DFT results

crystal & case & functional & remark & result \\
\hline
amorphous InGaZnO4 & O atom (of a hydroxyl; neighbours In at 2.19 Å (which has 6 O), In at 2.27 Å (5 O); H at 0.981 Å; 0.98 Å from the defect) at interstitial H (charge -1; as a hydroxyl; nearest metals Ga at 2.4 Å, In at 2.5 Å, In at 2.7 Å, In at 2.9 Å and In at 3.1 Å) & r2SCAN & such values missed their lab check; a learned potential made the glass; metals trap two of the electrons, and in HSE06 such forms are almost never as stable as charge +1; includes a lasting rearrangement of the glass & oxygen-17 quadrupolar coupling C_Q -5.43 MHz; quadrupole asymmetry parameter η 0.51 \\
amorphous phase of In-Ga-Zn-O with 1:1:2 cation stoichiometry & O atom (bonded to 1 In and 3 Zn; 3.73 Å from the defect) at an O vacancy (charge 0; the missing O was bonded to 1 In, 1 Ga and 2 Zn; nearest metals Ga at 1.7 Å, Zn at 1.7 Å, In at 1.8 Å, Zn at 2.3 Å and In at 3.4 Å) & r2SCAN & such values missed their lab check; a learned potential made the glass & oxygen-17 quadrupolar coupling C_Q -2.78 MHz; quadrupole asymmetry parameter η 0.76 \\
amorphous phase of In-Ga-Zn-O with 5:1:6 cation stoichiometry & O atom (bonded to 3 In and 1 Ga at 1.90 to 2.41 Å), sample 3, generated by quenching, no defect introduced & r2SCAN & such values missed their lab check; a learned potential made the glass & oxygen-17 quadrupolar coupling C_Q 2.75 MHz; quadrupole asymmetry parameter η 0.15 \\
amorphous In-Ga-Zn oxide (In:Ga:Zn = 3:2:1) & O atom (bonded to 3 In and 1 Zn; 2.34 Å from the defect) at an O vacancy holding one H (charge -1; as H on metal; the missing O was bonded to 3 In and 1 Ga; nearest metals Ga at 1.6 Å, In at 1.7 Å, In at 2.3 Å, In at 2.5 Å and Ga at 3.7 Å) & r2SCAN & such values missed their lab check; a learned potential made the glass; it may ionize in a larger cell; metals trap two of the electrons, and in HSE06 such forms are almost never as stable as charge +1; the sign means little, as η is near 1 & oxygen-17 quadrupolar coupling C_Q 3.83 MHz; quadrupole asymmetry parameter η 0.90 \\
amorphous phase of In-Ga-Zn-O with 2:1:3 cation stoichiometry & O atom (bonded to 2 In and 2 Zn at 2.01 to 2.49 Å), sample 1, generated by quenching, no defect introduced & LAK on r2SCAN geometries & such values missed their lab check; a learned potential made the glass & oxygen-17 quadrupolar coupling C_Q -2.63 MHz \\
amorphous phase of In-Ga-Zn-O with 1:3:2 cation stoichiometry & O atom (bonded to 2 Ga and 1 Zn; 3.00 Å from the defect) at an O vacancy holding one H (charge +1; as H on metal; the missing O was bonded to 3 Ga; nearest metals Ga at 1.7 Å, Ga at 1.9 Å, Ga at 2.0 Å, Zn at 3.5 Å and Zn at 3.5 Å) & r2SCAN & such values missed their lab check; a learned potential made the glass & oxygen-17 quadrupolar coupling C_Q 5.64 MHz; quadrupole asymmetry parameter η 0.64 \\
amorphous phase of In-Ga-Zn-O with 3:1:1 cation stoichiometry & O atom (bonded to 1 In and 2 Ga at 1.83 to 2.14 Å), sample 2, generated by quenching, no defect introduced & LAK on r2SCAN geometries & such values missed their lab check; a learned potential made the glass & oxygen-17 quadrupolar coupling C_Q 4.20 MHz \\
amorphous In-Ga oxide (In:Ga = 1:1) & O atom (bonded to 3 Ga; to 2 In and 2 Ga without the defect; 1.57 Å from the defect) at an O vacancy (charge +2; the missing O was bonded to 1 In and 2 Ga; nearest metals In at 2.1 Å, Ga at 2.2 Å, Ga at 2.3 Å, Ga at 2.7 Å and Ga at 3.2 Å) & r2SCAN & such values missed their lab check; a learned potential made the glass; includes a lasting rearrangement of the glass; the sign means little, as η is near 1 & oxygen-17 quadrupolar coupling C_Q -4.06 MHz; quadrupole asymmetry parameter η 0.91 \\
amorphous In-Ga-Zn oxide (In:Ga:Zn = 2:1:1) & O atom (bonded to 3 In and 1 Ga; 3.44 Å from the defect) at an O vacancy (charge +2; the missing O was bonded to 2 Ga and 1 Zn; nearest metals Zn at 2.0 Å, Ga at 2.2 Å, Ga at 2.3 Å, Ga at 2.5 Å and Ga at 3.3 Å) & r2SCAN & such values missed their lab check; a learned potential made the glass & oxygen-17 quadrupolar coupling C_Q -1.56 MHz; quadrupole asymmetry parameter η 0.85 \\
amorphous phase of In-Ga-Zn-O with 5:1:3 cation stoichiometry & O atom (bonded to 3 In and 1 Zn; 3.78 Å from the defect) at interstitial H (charge -1; as H on metal; nearest metals In at 1.8 Å, In at 2.1 Å, Zn at 2.3 Å, In at 3.2 Å and In at 3.3 Å) & HSE06 on r2SCAN geometries & such values missed their lab check; a learned potential made the glass; usually not the lowest form at this charge; includes a lasting rearrangement of the glass & oxygen-17 quadrupolar coupling C_Q 1.74 MHz \\
In2O3 (amorphous) & O atom (bonded to 3 In at 2.06 to 2.21 Å), sample 4, generated by quenching, no defect introduced & r2SCAN with semicore states & such values missed their lab check; a learned potential made the glass & oxygen-17 quadrupolar coupling C_Q 4.68 MHz \\
amorphous phase of In-Ga-Zn-O with 1:3:6 cation stoichiometry & O atom (bonded to 1 Ga and 2 Zn; 2.55 Å from the defect) at an O vacancy holding one H (charge -1; as H on metal; the missing O was bonded to 2 Ga and 1 Zn; nearest metals Ga at 1.8 Å, Zn at 2.0 Å, Ga at 2.4 Å, Zn at 2.5 Å and Zn at 3.1 Å) & LAK on r2SCAN geometries & such values missed their lab check; a learned potential made the glass; it may ionize in a larger cell; metals trap two of the electrons, and in HSE06 such forms are almost never as stable as charge +1 & oxygen-17 quadrupolar coupling C_Q 4.67 MHz \\